{"compound": "fluorinated α-Al2O3(0001), with 15.3 bridging F per nm²", "system": "N atom (in NH; bonded to H, and to F and 2 Al of the surface) of reacted NH (turned into FHN (with F from the slab, on Al)), coverage 0.73 per nm²", "method": "r2SCAN+rVV10", "remark": "other products may be lower", "d_N-H [Å]": 1.02, "d(N–F_surf) [Å]": 1.42, "length of the shortest bond from nitrogen to surface aluminum [Å]": 1.89, "d_max(N–Al_surf) [Å]": 1.98, "vertical offset Δz from the highest non-H atom of the pre-adsorption surface [Å]": 0.2}
{"compound": "gaseous (SiF3)2O", "system": "name: hexafluorodisiloxane", "method": "r2SCAN-D4//ωB97X-D3(BJ)", "adiabatic ionization energy (AIE) [eV]": 12.89}
{"compound": "polar orthorhombic HfO₂", "space_group": "Pca2₁", "system": "Arᵢ defect, chemical potentials referenced to the elemental phases", "method": "rev-vdW-DF2 with HSE06 band edges", "remark": "a lower state may be missing; not checked against measurements", "defect formation energy with EF halfway between the VBM and CBM [eV]": 7.09, "favoured charge state with the Fermi energy at the middle of the band gap [e]": 0.00}
{"compound": "InP", "space_group": "F-43m", "system": "stretched along [110], otherwise unconstrained", "method": "DFT (r2SCAN)", "[001] lateral strain at a longitudinal tensile strain of 1% [%]": -0.6, "[001] lateral strain at a longitudinal tensile strain of 2.5% [%]": -1.4, "[001] lateral strain at a longitudinal tensile strain of 5% [%]": -2.8, "[001] lateral strain at a longitudinal tensile strain of 7.5% [%]": -4.4, "[001] lateral strain at a longitudinal tensile strain of 10% [%]": -5.9, "[001] lateral strain at a longitudinal tensile strain of 12.5% [%]": -7.6}